Crystal	Case	Method	Remark	Result
5-cation-layer free-standing R3 HfO2(111) slab	indexed on a 5.1 × 5.1 × 5.1 Å cell, with 4 H2O taken up on each face per 44 Å² cell, faces named by its polarization as cut	LDA on r2SCAN+rVV10 geometries	not checked against measurements; the film left that phase as it relaxed, and what it became depends on the search	slab energy in excess of the bulk crystal and free H2O at 0 K, divided by the total area of both surfaces -0.932 J m-2; relative energy (references: bulk monoclinic P21/c and free H2O, 0 K) -73.3 meV per cation
a free-standing (111) film of 5 cation layers cut from polar orthorhombic (Pca21) Hf0.5Zr0.5O2	polar axis c, Hf and Zr in alternate planes, at +1.5% biaxial strain, bare	PBEsol on r2SCAN+rVV10 geometries	not checked against measurements; includes the effect of the field from its faces' net charge	surface excess energy per unit area, averaged over both sides and referenced to the equally strained crystal 1.370 J m-2; total energy minus that of the strain-free bulk P21/c structure 473.6 meV per cation
slab model of the tetragonal ZrO2 (100) surface (P42/nmc, free-standing, 8 cation layers)	indices based on a 3.6 × 3.6 × 5.2 Å unit cell, +3% in-plane biaxial strain, no adsorbates	PBEsol on r2SCAN+rVV10 geometries	not checked against measurements; the film left that phase as it relaxed, and what it became depends on the search	surface excess energy per unit area, averaged over both sides and referenced to the equally strained crystal 1.173 J m-2; total energy minus that of the strain-free bulk P21/c structure 501.0 meV per cation; absolute vacuum-level difference between the two surfaces 0.00 eV